* zinc blende gallium monoarsenide (#216), P<sub>As</sub> defect, charge state q = 0: HSE06 d(P–Ga) for the 4 closest Ga atoms 2.39 Å, radial force constant k<sub>r</sub> between P and each of its 4 nearest Ga neighbours 5.9 eV/Å²